Compound  Case  Method  Remark  Result
bare W(100)  one impact of a neutral 15 eV He atom, incident along the normal, on a line that passes 1.41 Å from W at the top and 1.74 Å from W at the top, slab at 0 K, at the moment of the greatest force on the projectile  r2SCAN molecular dynamics  one trajectory, not a mean  force on the projectile 43.2 eV/Å; distance from the projectile to the nearest W atom 1.17 Å; depth of the projectile (below the host's highest atom, negative above it) 0.55 Å; kinetic energy of the projectile 0.17 eV
clean (111)-oriented platinum surface  one impact of a neutral 4 eV Xe atom, incidence angle 45° from the surface normal, impact parameters 1.17 and 1.94 Å to two top-layer Pt atoms, slab at 0 K, at peak force on the projectile  r2SCAN molecular dynamics  one trajectory, not a mean  force on the projectile 6.7 eV/Å; distance from the projectile to the nearest Pt atom 2.30 Å; depth of the projectile (below the host's highest atom, negative above it) -2.00 Å; kinetic energy of the projectile 1.71 eV